Calculated properties

[LAK on r²SCAN geometries] amorphous 3:1:1 indium-gallium-zinc oxide, O atom (bonded to 2 In and 1 Zn; 3.01 Å from the defect) at an O vacancy (charge +2; the missing O was bonded to 3 In; nearest metals In at 2.4 Å, In at 2.5 Å, In at 3.0 Å, Zn at 3.1 Å and In at 3.2 Å) (remark: such values missed their lab check; a learned potential made the glass): quadrupole coupling C_Q of ¹⁷O = 5.44 MHz
[r²SCAN ΔSCF on r²SCAN+rVV10 geometries] Si0.5Ge0.5(100) slab with one Si-bound OH and one Ge-bound H per dimer, alternating between the two sides of the row, N atom (in C8H26N4Sn; bonded to H, 2 C and Sn; donating an H bond to O; N-C 1.46 Å, N-Sn 2.30 Å) of reacted Sn(NMe2)4 (turned into C8H26N4Sn (with H2 from the slab, on Ge)), coverage 0.82 per nm² (remark: not checked against measurements; one random arrangement of the alloy; other products may be lower): core-level N 1s binding-energy shift (relative to N bonded to 2 C and Sn in gaseous Sn(NMe2)4) = 0.47 eV, initial-state part of the N 1s shift (relative to N bonded to 2 C and Sn in gaseous Sn(NMe2)4) = 1.57 eV, final-state (screening) part of the N 1s shift (relative to N bonded to 2 C and Sn in gaseous Sn(NMe2)4) = -1.10 eV